First-principles data

Crystal & Space group & Case & Method & Remark & Electron work function [eV] \\
\hline
NiCe$_2$Si$_3$ & #187 & (11$\bar{2}$0)-oriented surface, 8.1 Å film & DFT-r2SCAN & - & 3.69 \\
NbP & #109 & (100)-oriented surface, 8.4 Å film & DFT-PBE & - & 4.61 \\
YSb & - & (001) film, about 9 Å thick, with La for the outermost Y & DFT-HSE06 & doubtful: the step to a band edge, which was taken from another method's bands, may not hold here & 3.44 \\
epsilon-TiH$_2$ & #139 & (101)-oriented surface, 7.6 Å film & DFT-PBE & - & 4.12 \\
CoAl & R-3m & (10-10) surface, 5.4 Å film & DFT-r2SCAN & doubtful & 4.30 \\
NbTaN$_2$ & #44 & (100)-oriented surface, 8.7 Å film & DFT-r2SCAN & - & 4.38 \\
MoTaSe$_4$ & #8 & sheet, 4 layers & DFT (LDA) & - & 5.72 \\
GaSn & - & (100) film, about 11 Å thick & DFT-PBE & - & 4.03 \\